Computed values

According to GGA-PBEsol, Sr3Rh4Sn4 [I-43m] has a phonon-limited resistivity at 300 K along the best direction of 68.87 μΩ cm, a ratio of the highest to the lowest resistivity by direction of 1.00, a phonon-limited resistivity at 77 K by Ziman's formula of 13.17 μΩ cm, a rise of the phonon-limited resistivity with temperature at 300 K of 0.35 % per K, a Drude lifetime of the electrons at 300 K of 13.9 fs and a plasma energy in PBEsol of 2.26 eV.